According to PBEsol, a (0001)-oriented surface of 4H-Ag [P63/mmc, No. 194] (7.0 Å slab) has an average nearest-neighbor distance of 2.848 Å, a z_max − z_min of the slab's atomic positions of 4.632 Å and a minimum distance between any two atoms of 2.848 Å. According to PBEsol, a (110)-oriented surface of Hf3TiC4 [P4/mmm, No. 123] (4.5 Å slab) has an average nearest-neighbor distance of 2.162 Å, a z_max − z_min of the slab's atomic positions of 2.241 Å and a minimum distance between any two atoms of 2.016 Å. According to PBEsol, a (001)-oriented surface of Co3B [Pnma, No. 62] (8.7 Å slab) has an average nearest-neighbor distance of 1.970 Å, a z_max − z_min of the slab's atomic positions of 7.579 Å and a minimum distance between any two atoms of 1.911 Å. According to PBE, a (010)-oriented surface of orthorhombic ZnAs (3.7 Å slab) has an average nearest-neighbor distance of 2.434 Å, a z_max − z_min of the slab's atomic positions of 1.912 Å and a minimum distance between any two atoms of 2.434 Å. According to PBE, a (110)-oriented surface of TiTaRe2 [Fm-3m, No. 225] (8.9 Å slab) has an average nearest-neighbor distance of 2.683 Å, a z_max − z_min of the slab's atomic positions of 6.656 Å and a minimum distance between any two atoms of 2.664 Å. According to PBE, the (0001) surface of Mn3Sn [P63/mmc] (6.5 Å film) has an average nearest-neighbor distance of 2.579 Å, a z_max − z_min of the slab's atomic positions of 4.887 Å and a minimum distance between any two atoms of 2.506 Å. At the PBEsol level, a (110)-oriented surface of Pb5S4Te [I4/m, No. 87] (13.4 Å slab) shows an average nearest-neighbor distance of 2.770 Å, a z_max − z_min of the slab's atomic positions of 11.90 Å and a minimum distance between any two atoms of 2.668 Å. At the PBEsol level, a (110)-oriented surface of ScZrGa2 [Pmmm, No. 47] (9.6 Å slab) shows an average nearest-neighbor distance of 2.842 Å, a z_max − z_min of the slab's atomic positions of 7.391 Å and a minimum distance between any two atoms of 2.811 Å. At the PBEsol level, a (001)-oriented slab of MgCuAl2 (thickness ≈ 7 Å, Si substituted for the outermost Al) shows an average nearest-neighbor distance of 2.457 Å, a thickness between the outermost atoms of 4.743 Å and a nearest-neighbor distance between a substituted site and the rest of the film of 2.321 Å. According to PBE, a (100)-oriented surface of WTaO4 [P-421m, No. 113] (7.5 Å slab) has an average nearest-neighbor distance of 1.955 Å, a z_max − z_min of the slab's atomic positions of 7.655 Å and a minimum distance between any two atoms of 1.875 Å. According to PBE, a (11-20)-oriented surface of O3-type NaCoO2 (7.3 Å slab) has an average nearest-neighbor distance of 2.000 Å, a z_max − z_min of the slab's atomic positions of 6.521 Å and a minimum distance between any two atoms of 1.849 Å. At the PBE level, a (100)-oriented surface of TiW2 [C2/m, No. 12] (3.9 Å slab) shows an average nearest-neighbor distance of 2.553 Å, a z_max − z_min of the slab's atomic positions of 2.505 Å and a minimum distance between any two atoms of 2.358 Å. At the PBEsol level, a (110)-oriented surface of AlCu [P4/mmm, No. 123] (11.8 Å slab) shows an average nearest-neighbor distance of 2.559 Å, a z_max − z_min of the slab's atomic positions of 10.10 Å and a minimum distance between any two atoms of 2.501 Å. According to PBE+D3(BJ), an isolated sheet of TiPBr [Pmmn, No. 59] (2 ML) has an average nearest-neighbor distance of 2.476 Å, a thickness between the outermost atoms of 13.18 Å and an average interlayer distance d of 7.649 Å. According to r2SCAN, a (001)-oriented surface of B1 LiBr (8.3 Å slab) has an average nearest-neighbor distance of 2.673 Å, a z_max − z_min of the slab's atomic positions of 5.578 Å and a minimum distance between any two atoms of 2.601 Å. At the PBEsol level, a (11-20)-oriented surface of Ta2Nb2C3 [R3m, No. 160] (6.2 Å slab) shows an average nearest-neighbor distance of 2.075 Å, a z_max − z_min of the slab's atomic positions of 4.636 Å and a minimum distance between any two atoms of 1.997 Å. According to PBEsol, a (010)-oriented surface of ScAlN2 [C2/m, No. 12] (7.6 Å slab) has an average nearest-neighbor distance of 2.015 Å, a z_max − z_min of the slab's atomic positions of 6.070 Å and a minimum distance between any two atoms of 1.912 Å. According to PBE+D3(BJ), an isolated sheet of YBiI6 [R3, No. 146] (1L nanosheet) has an average nearest-neighbor distance of 3.036 Å, a thickness between the outermost atoms of 3.560 Å and a unit-cell edge length a of 7.522 Å. According to PBEsol, a (100)-oriented surface of Zn5SeTe4 [I-4, No. 82] (4.7 Å slab) has an average nearest-neighbor distance of 2.495 Å, a z_max − z_min of the slab's atomic positions of 3.985 Å and a minimum distance between any two atoms of 2.413 Å. According to rev-vdW-DF2, a sheet of Ge4Se3Te [Cmc21] (2 layers) has an average nearest-neighbor distance of 2.608 Å, a thickness between the outermost atoms of 8.855 Å and an average interlayer distance d of 5.894 Å. According to PBEsol, a (100)-oriented surface of RuNbO4 [Cmmm, No. 65] (13.0 Å slab) has an average nearest-neighbor distance of 1.942 Å, a z_max − z_min of the slab's atomic positions of 12.30 Å and a minimum distance between any two atoms of 1.818 Å. At the LDA level, a (11-20)-oriented surface of PbSnTe2 [R-3m, No. 166] (8.9 Å slab) shows an average nearest-neighbor distance of 2.962 Å, a z_max − z_min of the slab's atomic positions of 6.862 Å and a minimum distance between any two atoms of 2.936 Å. At the PBE level, a (010)-oriented surface of Sb2SeTe2 [Pm, No. 6] (6.3 Å slab) shows an average nearest-neighbor distance of 2.758 Å, a z_max − z_min of the slab's atomic positions of 4.753 Å and a minimum distance between any two atoms of 2.608 Å. At the PBEsol level, a (0001)-oriented surface of Mo3TlTe3 [P63/m, No. 176] (9.1 Å slab) shows an average nearest-neighbor distance of 2.763 Å, a z_max − z_min of the slab's atomic positions of 7.029 Å and a minimum distance between any two atoms of 2.409 Å.